Computed values

Ta5Ru6Ga intermetallic in Immm, No. 71 by DFT (r2SCAN) => N(EF) with SOC 0.76 per eV per atom
SnZr4SbN2 in P-6m2, No. 187 by DFT (r2SCAN) => N(EF) with SOC 0.51 per eV per atom
PdPt3Sb8 (palladium platinum antimonide) in R-3, No. 148 by DFT (r2SCAN) => N(EF) with SOC 0.12 per eV per atom
ordered LaSn2.5Ge0.5 in I4mm, No. 107 by DFT (r2SCAN) => N(EF) with SOC 0.39 per eV per atom
RaCuAs (radium copper arsenide) in P6_3/mmc, No. 194 by r2SCAN+rVV10 => N(EF) with SOC 0.06 per eV per atom
HfPdIn5 intermetallic in P4/mmm, No. 123 by DFT (r2SCAN) => N(EF) with SOC 0.34 per eV per atom
Mg2InSn intermetallic in P4/mmm, No. 123 by DFT (r2SCAN) => N(EF) with SOC 0.36 per eV per atom
Sc3Ir4Ga intermetallic in Pmmm, No. 47 by DFT (r2SCAN) => N(EF) with SOC 0.13 per eV per atom
Ir2La2AsPO2 in P4mm, No. 99 by DFT (r2SCAN) => N(EF) with SOC 0.30 per eV per atom
RhPd3Pt2 in P4/mmm by DFT (r2SCAN) => N(EF) with SOC 1.55 per eV per atom
PtAg5 intermetallic in P-62m, No. 189 by DFT (r2SCAN) => N(EF) with SOC 0.29 per eV per atom
Cu3Sn intermetallic in R-3m, No. 166 by DFT (r2SCAN) => N(EF) with SOC 0.26 per eV per atom
ordered Sc2AsTe0.5Se0.5 in P2/m, No. 10 by DFT (r2SCAN) => N(EF) with SOC 0.46 per eV per atom
PdAuBi in Cmcm by DFT (r2SCAN) => N(EF) with SOC 0.32 per eV per atom
LaPt2Ge2 in P4/nmm by DFT (r2SCAN) => N(EF) with SOC 0.52 per eV per atom
NiPd2Pt2 intermetallic in I4/mmm, No. 139 by DFT (r2SCAN) => N(EF) with SOC 0.94 per eV per atom
ZrIr2 intermetallic in I4_1/amd, No. 141 by DFT (r2SCAN) => N(EF) with SOC 0.58 per eV per atom, cohesive energy per atom with spin-orbit coupling (SOC) 6.97 eV atom⁻¹
Ba2IrPdN (barium iridium palladium nitride) in P4/mmm, No. 123 by r2SCAN+rVV10 => N(EF) with SOC 0.48 per eV per atom
Sc4GeTe4 in C2/m, No. 12 by r2SCAN+rVV10 => N(EF) with SOC 0.12 per eV per atom
La2CoPt3Si4 (lanthanum cobalt platinum silicide) in P-4m2, No. 115 by DFT (r2SCAN) => N(EF) with SOC 0.40 per eV per atom, cohesive energy per atom with spin-orbit coupling (SOC) 5.71 eV atom⁻¹
MgPdAu4 in C2/m by DFT (r2SCAN) => N(EF) with SOC 0.29 per eV per atom
Sc4CoPt3 intermetallic in I4/mmm, No. 139 by DFT (r2SCAN) => N(EF) with SOC 0.52 per eV per atom, cohesive energy per atom with spin-orbit coupling (SOC) 5.58 eV atom⁻¹
LaScIr2Ga2 intermetallic in P-3m1, No. 164 by DFT (r2SCAN) => N(EF) with SOC 0.74 per eV per atom
HfPd9Ga2 intermetallic in P4/mmm, No. 123 by DFT (r2SCAN) => N(EF) with SOC 0.56 per eV per atom